| Formula | Space group | Functional | Remark | Result |
|---|---|---|---|---|
| Pd3PtAu2 | Cmmm | r2SCAN meta-GGA | - | elastic stiffness C11 225 GPa; elastic stiffness C12 149 GPa; elastic stiffness C13 180 GPa; elastic stiffness C22 227 GPa; elastic stiffness C23 177 GPa; elastic stiffness C33 214 GPa |
| KNdTe4 | P4/nbm | r2SCAN+rVV10 | - | elastic stiffness C11 64.8 GPa; elastic stiffness C12 36.6 GPa; elastic stiffness C13 13.0 GPa; elastic stiffness C33 36.0 GPa; elastic stiffness C44 14.6 GPa; elastic stiffness C66 41.5 GPa |
| La6Zn5Sn | Cmmm | r2SCAN meta-GGA | - | elastic stiffness C44 29.8 GPa; elastic stiffness C55 33.2 GPa; elastic stiffness C66 11.3 GPa |
| C10H10N2O8S2Zn | P-1 | r2SCAN+rVV10 | - | elastic stiffness C44 12.4 GPa; elastic stiffness C55 6.5 GPa; elastic stiffness C66 12.4 GPa; elastic stiffness C14 -0.8 GPa; elastic stiffness C15 -0.2 GPa; elastic stiffness C16 -1.1 GPa |
| tin(II) oxide (SnO) | I4/m | r2SCAN+rVV10 | elastically unstable | elastic stiffness C11 16.2 GPa; elastic stiffness C12 15.8 GPa; elastic stiffness C13 3.1 GPa; elastic stiffness C33 92.5 GPa; elastic stiffness C44 -6.1 GPa; elastic stiffness C66 12.0 GPa |
| TaNbNiPd | P4mm | r2SCAN meta-GGA | - | elastic stiffness C11 264 GPa; elastic stiffness C12 204 GPa; elastic stiffness C13 169 GPa; elastic stiffness C33 292 GPa; elastic stiffness C44 102 GPa; elastic stiffness C66 94.4 GPa |
| YAgS2 | P2/m | r2SCAN meta-GGA | - | elastic stiffness C46 -2.9 GPa |
| palladium disulfide (PdS2) | C2/m | r2SCAN+rVV10 | - | elastic stiffness C46 -2.0 GPa |
| K2PuCl6 | P-1 | r2SCAN+rVV10 | - | elastic stiffness C45 0.1 GPa; elastic stiffness C46 0.0 GPa; elastic stiffness C56 -0.3 GPa |
| CrZrSe4 | P2/m | r2SCAN+rVV10 | - | elastic stiffness C44 11.5 GPa; elastic stiffness C55 13.1 GPa; elastic stiffness C66 29.6 GPa; elastic stiffness C15 -7.7 GPa; elastic stiffness C25 4.1 GPa; elastic stiffness C35 0.4 GPa |
| Bi2Fe4O9 | Pbam | r2SCAN+U | - | elastic stiffness C44 54.4 GPa; elastic stiffness C55 39.4 GPa; elastic stiffness C66 63.5 GPa |
| C12H13N3S | P-1 | r2SCAN+rVV10 | - | elastic stiffness C45 -0.5 GPa; elastic stiffness C46 0.2 GPa; elastic stiffness C56 -0.1 GPa |
| strontium gallate (SrGa2O4) | I-42d | r2SCAN meta-GGA | - | elastic stiffness C11 177 GPa; elastic stiffness C12 82.5 GPa; elastic stiffness C13 74.6 GPa; elastic stiffness C33 130 GPa; elastic stiffness C44 37.2 GPa; elastic stiffness C66 45.9 GPa |
| TiCu2Ga3 | Cmmm | r2SCAN meta-GGA | - | elastic stiffness C44 68.4 GPa; elastic stiffness C55 71.2 GPa; elastic stiffness C66 72.5 GPa |
| Ti3ZnO | Cmcm | r2SCAN meta-GGA | - | elastic stiffness C44 79.4 GPa; elastic stiffness C55 112 GPa; elastic stiffness C66 136 GPa |
| Sc2Se2S | C2/m | r2SCAN meta-GGA | - | elastic stiffness C46 0.2 GPa |
| Zr2Mn3Si4 | P21/c | r2SCAN meta-GGA | - | elastic stiffness C11 190 GPa; elastic stiffness C12 88.3 GPa; elastic stiffness C13 57.4 GPa; elastic stiffness C22 185 GPa; elastic stiffness C23 68.9 GPa; elastic stiffness C33 277 GPa |
| La2Ru2Ge2C | C2/m | r2SCAN meta-GGA | - | elastic stiffness C46 2.3 GPa |
| NiPt | P1 | r2SCAN meta-GGA | - | elastic stiffness C24 3.8 GPa; elastic stiffness C25 -15.0 GPa; elastic stiffness C26 20.6 GPa; elastic stiffness C34 -14.0 GPa; elastic stiffness C35 -5.3 GPa; elastic stiffness C36 -15.6 GPa |
| CrON | C2/m | r2SCAN meta-GGA | - | elastic stiffness C44 195 GPa; elastic stiffness C55 228 GPa; elastic stiffness C66 162 GPa; elastic stiffness C15 64.7 GPa; elastic stiffness C25 15.7 GPa; elastic stiffness C35 6.1 GPa |
| YSc3S6 | P2_1/m | r2SCAN meta-GGA | - | elastic stiffness C46 -1.6 GPa |
| C26H32N2 | P-1 | r2SCAN+rVV10 | - | elastic stiffness C11 22.6 GPa; elastic stiffness C12 14.5 GPa; elastic stiffness C13 4.5 GPa; elastic stiffness C22 18.7 GPa; elastic stiffness C23 8.6 GPa; elastic stiffness C33 27.7 GPa |
| CdRhF6 | R-3 | r2SCAN meta-GGA | - | elastic stiffness C11 41.0 GPa; elastic stiffness C12 14.2 GPa; elastic stiffness C13 27.0 GPa; elastic stiffness C33 62.5 GPa; elastic stiffness C44 27.6 GPa; elastic stiffness C14 -11.3 GPa |
| La3TaO7 | Cmmm | r2SCAN meta-GGA | - | elastic stiffness C11 196 GPa; elastic stiffness C12 83.1 GPa; elastic stiffness C13 95.3 GPa; elastic stiffness C22 226 GPa; elastic stiffness C23 129 GPa; elastic stiffness C33 362 GPa |
| TaCo2B | P2_1/c | r2SCAN meta-GGA | - | elastic stiffness C46 -14.1 GPa |
| MgCu2In2 | P-3m1 | r2SCAN meta-GGA | - | elastic stiffness C11 125 GPa; elastic stiffness C12 53.2 GPa; elastic stiffness C13 37.4 GPa; elastic stiffness C33 225 GPa; elastic stiffness C44 44.7 GPa; elastic stiffness C14 -2.9 GPa |
| Fe2O(BO3) | P21/c | r2SCAN+U | - | elastic stiffness C44 75.3 GPa; elastic stiffness C55 38.1 GPa; elastic stiffness C66 40.9 GPa; elastic stiffness C15 2.9 GPa; elastic stiffness C25 4.9 GPa; elastic stiffness C35 -6.4 GPa |
| PtAuIn2 | P-3m1 | r2SCAN meta-GGA | - | elastic stiffness C11 115 GPa; elastic stiffness C12 99.3 GPa; elastic stiffness C13 70.2 GPa; elastic stiffness C33 246 GPa; elastic stiffness C44 33.6 GPa; elastic stiffness C14 4.2 GPa |
| strontium acetylide-II | C2/c | r2SCAN meta-GGA | - | elastic stiffness C44 43.0 GPa; elastic stiffness C55 12.7 GPa; elastic stiffness C66 17.0 GPa; elastic stiffness C15 -1.1 GPa; elastic stiffness C25 11.0 GPa; elastic stiffness C35 7.4 GPa |
| Ca2Rh4SnSb3 | P-4m2 | r2SCAN meta-GGA | - | elastic stiffness C11 140 GPa; elastic stiffness C12 78.5 GPa; elastic stiffness C13 100 GPa; elastic stiffness C33 169 GPa; elastic stiffness C44 34.3 GPa; elastic stiffness C66 30.8 GPa |
| C2H4N8O2Zn | C2/c | r2SCAN+rVV10 | - | elastic stiffness C44 9.2 GPa; elastic stiffness C55 31.7 GPa; elastic stiffness C66 17.8 GPa; elastic stiffness C15 21.9 GPa; elastic stiffness C25 10.5 GPa; elastic stiffness C35 27.7 GPa |
| Cs3TiBr6 | C2/c | r2SCAN+U+rVV10 | - | elastic stiffness C44 8.9 GPa; elastic stiffness C55 5.0 GPa; elastic stiffness C66 3.9 GPa; elastic stiffness C15 -5.2 GPa; elastic stiffness C25 -0.8 GPa; elastic stiffness C35 -3.9 GPa |